MoIn3Al8Sb12 (11-1) surface (space group P1) / r2SCAN+rVV10 / γ_surf 0.71 J m⁻²
Ni5O8 (space group R-3m), (01-12) surface / r2SCAN+U (remark: may be polar) / γ_surf 1.24 J m⁻²
Mn3Si4 (space group I4/mmm), (110) surface / r2SCAN meta-GGA / γ_surf 1.34 J m⁻²
Ti2Ge (space group Pnma), (101) surface / r2SCAN meta-GGA / γ_surf 1.85 J m⁻²
RbTiNbO5 (001) surface (space group Pnma) / r2SCAN meta-GGA / γ_surf 0.29 J m⁻²
Hf2ZnN (0001) surface (space group P63/mmc) / r2SCAN meta-GGA / γ_surf 1.88 J m⁻²
HgIn4As4Se (11-20) surface (space group R3m) / r2SCAN+rVV10 / γ_surf 0.61 J m⁻²
Bi3Nb12WO36 (001) surface (space group P1) / r2SCAN meta-GGA / γ_surf 0.83 J m⁻²